Computed values

crystal; symmetry; functional; result; experiment
C13H8BrNO3S; P-1; r²SCAN+rVV10 shifted to the HSE06 gap; "refractive index extrapolated to infinite wavelength 2.02; electronic dielectric constant 4.09; RI at 589 nm 2.25; double refraction at long wavelengths 0.795; 589 nm birefringence 1.183; direct absorption onset at α = 1 μm⁻¹ 2.62 eV"; -
Rb2UF6; Cmcm; r²SCAN+U shifted to the HSE06 gap; "refractive index extrapolated to infinite wavelength 1.52; electronic dielectric constant 2.31; RI at 589 nm 1.53; double refraction at long wavelengths 0.012; 589 nm birefringence 0.010; Abbe number (νd) 63"; Rb2UF6 (phase not stated): refractive index = 1.477 (middle principal value)